* tetragonal (P42/nmc) phase of Hf<sub>0.5</sub>Zr<sub>0.5</sub>O<sub>2</sub> doped with Be on 3.12% of cation sites, with 1.56% of the O sites vacant for charge compensation, clamped to the polar phase's (111) plane at -2% biaxial strain, in its own lowest orientation, one quasi-random Zr16Hf15BeO63 cell: r²SCAN+rVV10 (remark: the tetragonal cell is distorted, and is tetragonal only on average) Born effective charge Z* of Be (average) 2.07 e, Born effective charge Z* of Hf (average) 5.18 e, Born effective charge Z* of Zr (average) 5.29 e, Born effective charge Z* of O (average) -2.61 e